At the PET-OMat-S (machine-learned potential) level, Fe₂CsSb₂ (I4/mmm) (remark: doubtful: it relaxed to a cell whose proportions differ from the given one's by over 8%) shows a stiffness matrix element C44 of 20.29 GPa, a Poisson's ratio (Voigt–Reuss–Hill average) of 0.283, a longitudinal sound velocity vl (polycrystalline) of 2.862 km s⁻¹, a vt (polycrystal) of 1.574 km s⁻¹ and an elastic Debye temperature θD of 175.8 K.